Calculated properties

| Compound | Space group | expt. | Method | Calculated smallest direct band-gap energy E_g,dir [eV] |
|---|---|---|---|---|
| VRbI3 | No. 194 | - | hybrid DFT (HSE06) | 3.70 |
| Fe2ZnO4 | No. 166 | Fe2ZnO4 (spinel, Fd-3m): smallest direct gap 2.3 eV (optical) | r2SCAN+U | 1.89 |